Within DFT (r2SCAN), ScPtGa in P-6m2 is found to have a mean density of states in a window of roughly ±0.2 eV centred on EF of 0.558 states/eV per atom, an average band velocity magnitude at EF of 4.461 10⁵ m/s, a direction-averaged Drude plasma frequency of 4.478 eV, a ħω_p,ab of 4.181 eV, a Drude ħω_p (c-axis component) of 5.019 eV and a ρ × λ (directional average) of 13.42 10⁻¹⁶ Ω m².
MnCuZn6 in P4/mmm (-2% biaxial strain parallel to (001)) was studied in DFT (r2SCAN), where its mean density of states in a window of roughly ±0.2 eV centred on EF equals 0.292 states/eV per atom, its degree of spin polarisation around EF equals -29.46 %, its largest local spin magnetic moment μ_spin equals 3.682 Bohr magnetons, its strain energy equals 0.221 meV per atom and its average of the two in-plane principal stresses (tension taken as positive) equals 0.411 GPa.
Within r2SCAN+rVV10, Zr2PtPd in Cmmm is found to have a mean density of states in a window of roughly ±0.2 eV centred on EF of 1.001 states/eV per atom and an average band velocity magnitude at EF of 4.520 10⁵ m/s.
ZrNbAs2 in P63mc was studied in PBEsol+SOC, where its mean density of states in a window of roughly ±0.2 eV centred on EF equals 0.542 states/eV per atom.